{"compound": "PaTcTe6SO16(SO4)3", "space_group": "P1", "method": "r²SCAN+rVV10", "shear modulus [GPa]": 21, "modulus of elasticity [GPa]": 52}
{"compound": "Mg-Rh-Hg compound Mg4Rh5Hg2", "space_group": "P4/mmm", "method": "r²SCAN", "cell volume per atom [Å³/atom]": 16.3}
{"compound": "Sc4GeSe2", "space_group": "Cmcm", "method": "r²SCAN", "theoretical energy band gap [eV]": 0.00}
{"compound": "Ta-Zn compound Ta5Zn", "space_group": "P2_1/m", "method": "r²SCAN", "crystal density [g/cm3]": 15.41, "energy relative to competing phases [meV/atom]": 82, "cohesive energy Ec [eV per atom]": 6.85, "total DOS at the Fermi energy [per eV per atom]": 0.93}
{"compound": "W3Si4As2", "space_group": "I4/mmm", "system": "(001) facet", "method": "r²SCAN+rVV10", "surface energy σ [J m⁻²]": 0.36}
{"compound": "scandium zinc carbide Sc3ZnC", "space_group": "Pm-3m", "method": "r²SCAN", "net magnetization [μB per atom]": 0.18}
{"compound": "GaAl3O6", "space_group": "P21", "method": "r²SCAN", "cell volume per atom [Å³/atom]": 8.6}
{"compound": "Ir-Cu compound IrCu", "space_group": "R-3m", "method": "r²SCAN", "remark": "the magnetic order is undecided", "largest atomic magnetic moment [μB]": 0.29, "magnetization [T]": 0.16, "magnitude of the spin polarization at the Fermi level [%]": 9, "energy of the lowest non-ferromagnetic order relative to the ferromagnetic state [meV per magnetic atom]": 3}